| compound | space group | case | theory | remark | maximum zone-center phonon frequency (no LO-TO splitting) [cm^-1] |
|---|---|---|---|---|---|
| lithium metatantalate (LiTaO3) | Cmcm | (100) biaxial strain, ε = -3% | PET-OMAD-S (machine-learned potential) | without LO-TO splitting | 909 |
| GaAl3S6 | R3 | - | PET-OMat-S (machine-learned potential) | without LO-TO splitting | 382 |
| Bi5Sb3Te12 | Pm | - | PET-OMAD-S (machine-learned potential) | without LO-TO splitting | 153 |
| AgPb | Pm-3m | - | PBEsol | without LO-TO splitting | 83 |